hexagonal VBe$_3$N$_3$ [P-6m2, no. 187] by DFT-r2SCAN => volume 7.2 Å³ per atom
triclinic Pt$_3$Ni$_5$O$_{12}$ [P1, no. 1] by DFT-r2SCAN => modulus of elasticity in shear 92 GPa, Young's modulus of elasticity 243 GPa